Computed values

rearranged form of amorphous SiO2 with free OH, then modified (added HF: 5.5 per nm²), recoil ejection of H from the surface, kick along the outward normal to the H atom and not to its ligands, which has 1 H-F bond to the surface or its ligands and lies 2.42 Å below the highest atom, 1.45 nm² cell at 0 K, one trajectory after a recoil of 6.378 eV, the departing fragment being the kicked atoms with any ligands that hung on them, less any that have broken away by r²SCAN molecular dynamics (remark: a learned potential made the glass) → M_frag (atomic spheres) at 35.71 fs 0.26 Bohr magnetons
vanadium on In's site in free-standing monolayer InSe by dielectric-dependent range-separated hybrid r²SCAN (remark: such values missed their lab check) → (0/1+) thermodynamic transition level above the valence band edge 0.46 eV, (0/1+) thermodynamic transition level below the conduction band edge 2.71 eV, (+1/0) transition level referenced to vacuum -6.48 eV, (1-/0) thermodynamic transition level above the valence band edge 2.29 eV, (1-/0) thermodynamic transition level below the conduction band edge 0.88 eV, (0/-1) transition level referenced to vacuum -4.65 eV
amorphous In-Zn oxide (In:Zn = 5:1), O atom (bonded to 3 In at 2.06 to 2.12 Å), defect-free, quenched sample 7 by r²SCAN with semicore states (remark: such values missed their lab check; a learned potential made the glass) → electric quadrupole coupling constant C_Q of the O-17 nucleus 5.30 MHz
reaction Ir(EtCp)(cod)* + O* → Ir(cyclo[CCH2CH2CHCHCH2CH2CH])(EtCp)* + OH* on Ir(100), cod: 1,5-cyclooctadiene by RPBE//rev-vdW-DF2 (remark: a lower minimum lies just before the saddle) → barrier height from the separately adsorbed reactants 1.81 eV
breaking by HF₂⁻, in water, of the Ge-Ge bond of a corner GeH-Ge on a ten-atom germanium cage capped with H (a (111)-face cluster model of germanium), 3 extra explicit H2O, [etchant] = 1 M, direct route, no adduct by ωB97M-V/C-PCM//B3LYP-D4 (remark: this method missed its lab check) → G_rel of the reactant complex (RC) at 25 °C, with the infinitely separated reactants set to zero 40.1 kJ mol⁻¹, relative Gibbs energy ΔG of the intermediate (bond cleaved, incoming group bound to the central atom, 25 °C, separated reactants as zero) 140.7 kJ mol⁻¹, ΔG(separated reactants → TS2) at 25 °C (H transfer) 145.2 kJ mol⁻¹, relative free energy of the product complex (PC) at 25 °C, with the sum of the isolated reactants set to zero 61.0 kJ mol⁻¹
gaseous CHI, name: iodomethylene by binary-encounter-Bethe (BEB) theory on Hartree-Fock orbitals with an ωB97M-V threshold (remark: this method missed its lab check; a ground state's spin is unsure) → total electron-impact ionization cross section at the peak 7.56 Å²
hydroxylated monoclinic ZrO2(001), with 7.5 bridging OH per nm², etch step *Zr + *OH + HF(g) + HF(g) → *Zr-F + HF(g) + H2O(g) (HF turning OH into H2O, with a second HF as the proton's relay), 1.07 nm² cell by HSE06-D3(BJ)//r²SCAN+rVV10 → calculated energy gap Eg of the thin slab with its surface states prior to the reaction 5.52 eV, E_HOMO − E_vac of the slab before reaction -7.86 eV, lowest unoccupied level of the slab relative to the vacuum level before reaction -2.35 eV, calculated E_LUMO − E_HOMO of the reacted thin slab (surface states counted, any gas product removed) 5.44 eV, E_HOMO − E_vac of the slab (after the step, any gaseous product desorbed) -8.08 eV, position of the slab's lowest empty electronic level after the step and loss of any gaseous product (vacuum level set to zero) -2.65 eV
niobium nitride Nb₄N₃ (No. 139), H bound to the N vacancy, energetically preferred N site, 6 Nb in the coordination shell of H by r2SCAN → lowest of the three local vibrational mode energies of H (host atoms fixed) 106 meV, energy quantum of the second-highest of the three localised hydrogen vibrations with the host held fixed 106 meV, ħω_max of the three H modes (fixed host) 145 meV